First-principles data

We ran hybrid DFT (HSE06) on the H-W pair (Hᵢ–W_{Hf}) in m-HfO₂ (net spin 2 μB at charge -1 and 1 μB at charge -2, in a metastable form at charge -2) (remark: the host also self-traps holes; such values missed their lab check) and found that its PL band width W(0 K) for hole capture by the -2 state is 0.51 eV.

When an In atom (neighbours O at 2.07, 2.16, 2.18, 2.33 and 2.34 Å; H at 1.88 Å; nearest metal Ga at 2.96 Å; 1.88 Å from the defect) at an O vacancy holding one H (charge 0; as H on metal; the missing O was bonded to 2 In and 1 Ga; nearest metals In at 2.0 Å, In at 2.1 Å, Ga at 2.2 Å, Ga at 3.4 Å and In at 3.5 Å) in non-crystalline InGaZnO₄ formed by cooling at 270 kelvin per picosecond is calculated with DFT (r2SCAN) (remark: not checked against measurements; a learned potential made the glass; the structure isn't a minimum in HSE06; this method's Ga and In couplings were 30 to 70% too small in two measured radicals; the isotropic part lacks core polarization; this form is never the stable one in HSE06), the ¹¹⁵In Fermi contact hyperfine coupling is 781 MHz, the principal ¹¹⁵In hyperfine coupling constant of least magnitude is 739 MHz, the ¹¹⁵In hyperfine interaction along the principal axis of second-strongest coupling is 740 MHz and the largest-magnitude eigenvalue of the In-115 hyperfine matrix is 862 MHz.

We ran r2SCAN molecular dynamics on the recoil ejection of TiCl from the surface of initially bare TiN(100), then modified (added Cl: 2.8 per nm²) (kick along the outward normal to the group TiCl as a whole, which has 5 Ti-N bonds to the surface and whose Ti lies 2.31 Å below the highest atom, 0.71 nm² cell at 0 K, one trajectory after a recoil of 8.573 eV) and found that its largest substrate-atom displacement u_max at the instant the emitted TiCl gets clear is 0.21 Å.

We ran RPBE//r2SCAN+rVV10 on the reaction O-Al(OMe)2* + H2O → O-Al(OH)(OMe)* + MeOH (co-reactant's ligand exchange; following O-H* + Al(OMe)3 → O-Al(OMe)2* + MeOH; the grafted Al is bonded to one O and one OH of the surface) on hydroxylated α-cristobalite SiO₂(101) (single silanols, 4.9 OH/nm²) (1.63 nm² cell) (remark: r2SCAN+rVV10 missed its lab check on barriers) and found that its E(TS) − E(adsorbed reactants) is 0.24 eV, its relative energy of the TS (separated reactants = 0) is -0.34 eV and its reverse barrier height measured from the adsorbed product state is 0.12 eV.

We ran r2SCAN+rVV10 on the ligand transfer O* + SOBr2 → O-SOBr* + Br*, which hands Br to a top Mo atom (originally bonded to 6 O) on adsorbate-free α-MoO₃(010) (1.29 nm² cell) (remark: the slab may be too thin) and found that its r(Br-Mo) at the TS, bond formed is 3.15 Å, its r(S-O) at the TS, bond formed is 1.76 Å, its sulfur-bromine distance in the transition-state geometry, for the bond that breaks is 2.75 Å and its ν_imag of the transition state (lower bound) is 67 cm^-1.

When an O vacancy near the interface of Al₂O₃/SiO₂ on Si(001) (0.9 Å into the amorphous SiO2 from interface 4, the lower (001) face of Si against SiO2, at a site bonded to 2 Si) is calculated with hybrid DFT (HSE06) (remark: one site in one model; a metastable level; includes a wider rearrangement of the stack; not converged with the cell's size; this method missed its lab check), the charge transition level above the Si VBM for +2 → +1, at the fixed geometry of the initial charge state is 0.74 eV, the Franck-Condon relaxation energy in charge state +1 after the vertical transition from +2 is 0.43 eV, the charge transition level above the Si VBM for +1 → +2, at the fixed geometry of the initial charge state is 0.00 eV, the Franck-Condon relaxation energy in charge state +2 after the vertical transition from +1 is 0.31 eV and the mass-weighted displacement ΔQ between charge states +2 and +1 is 3.3 amu^½ Å.

When the band of the antisymmetric deformation of CH3 bonded to Si and W (mixed with the umbrella of CH3 bonded to N; the higher in wavenumber of 2 such; 2 modes per cell) at the reacting site after the step SiMe3(NMe2) → SiMe3* + NMe2* on W(110) (clean) (1.1 nm² cell) is calculated with r2SCAN+rVV10 (remark: the product may have lower forms), the relative contribution of the named vibration to the band is 63 %.

We ran rev-vdW-DF2 on the reaction Zn(C2H5)2* → Zn(C2H5)* + C2H5* on Ru(0001) precovered with 3.1 Me-amd per nm² (1.59 nm² cell, Me-amd: N,N'-dimethylacetamidinate) (remark: this method missed its lab check on clean surfaces' barriers) and found that its activation energy from the adsorbed reactant is 0.07 eV.

We ran DFT (PBEsol) on Ag at the Σ5 (001) twist grain boundary in fcc Ir (one solute atom per 0.74 nm²) (remark: the same calculation in r2SCAN missed its lab check) and found that its impurity segregation energy from substitutional solution in bulk iridium, energetically most favourable site (negative if bound) is -0.85 eV.

When amorphous Ta36Si54C10 (melt-quenched) is calculated with DFT (PBEsol) (remark: some light atoms bonded to each other; a learned potential made the glass), the density (ρ) is 9.17 g/cm³.

We ran r2SCAN+rVV10 on a Sb monomer on bare MgO(100) and found that its nearest-neighbour distance to O at the preferred adsorption site is 2.16 Å, its perpendicular height over the clean surface's highest atom, in the most favorable site is 2.25 Å, its Bader charge at the most stable site is -0.20 e and its absolute value of the Hirshfeld-projected spin moment on the adatom, most stable site is 0.77 μB.

We ran rev-vdW-DF2 on SiHCl₂* on Ni/Si-terminated NiSi(111) bearing 1.9 pre-adsorbed N,N′-dimethylacetamidinate (Me-amd) ligands per nm² (1.54 nm² cell, Me-amd: N,N'-dimethylacetamidinate) (remark: the layer rearranges into a higher form than its reference, and a lower one may exist; the search may have missed a lower arrangement of the layer) and found that its q_Bader(ads) is -0.46 e, its adsorption-induced work function change is -0.04 eV and its highest harmonic wavenumber of the adsorbate is 2126 cm^-1.